Calculated properties

Boltzmann transport at a constant relaxation time (r²SCAN's bands fitted to HSE06's, with spin-orbit coupling) gives LaScPd2Bi2 (#160) (temperature: 300, bands: hse06, doping: 20) a CRTA Seebeck coefficient α at an n-type carrier density of 10²⁰ cm⁻³ and 300 K of -207 μV K⁻¹, a conductivity effective mass at an electron concentration of 10²⁰ cm⁻³ and 300 K of 0.60 mₑ, an n-type Fermi surface complexity factor N_v*K* at 10²⁰ cm⁻³ and 300 K of 7.0, a peak thermoelectric power factor (PF) for electrons at 300 K with a constant relaxation time of 10 fs of 21.9 μW/(cm K²), a maximum n-type power factor along the best axis at 300 K (τ = 10 fs) of 22.4 μW/(cm K²) and an n-type power factor anisotropy at 300 K (best-axis peak over worst-axis value at the same doping) of 1.0.

Boltzmann transport at a constant relaxation time (r²SCAN's bands fitted to HSE06's, with spin-orbit coupling) predicts that Hf4Te3Se3S2 (P3m1) (temperature: 300, bands: hse06, doping: 20) has a CRTA Seebeck coefficient α at an n-type carrier density of 10²⁰ cm⁻³ and 300 K of -141 μV K⁻¹, a conductivity effective mass at an electron concentration of 10²⁰ cm⁻³ and 300 K of 0.65 mₑ, an n-type Fermi surface complexity factor N_v*K* at 10²⁰ cm⁻³ and 300 K of 2.5, a peak thermoelectric power factor (PF) for electrons at 300 K with a constant relaxation time of 10 fs of 9.5 μW/(cm K²), a maximum n-type power factor along the best axis at 300 K (τ = 10 fs) of 13.8 μW/(cm K²) and an n-type power factor anisotropy at 300 K (best-axis peak over worst-axis value at the same doping) of 9.4.